When the reaction Ir(CH2CHCHCH2)(Cp)* → Ir(cyclo[CCHCHCHCH])(CH2CHCHCH2)* + H* on Ir(111) precovered with 5.6 CO per nm² (1.61 nm² cell) is calculated with harmonic transition-state theory on RPBE//rev-vdW-DF2 (remark: the barrier may be too low, as DFT didn't follow the whole path; any barrier to entering the layer is left out; may be too fast, as any rise to the separated fragments isn't counted), the log10 of the reactive sticking probability at 300 °C, assuming no blocking by the layer is -14.8.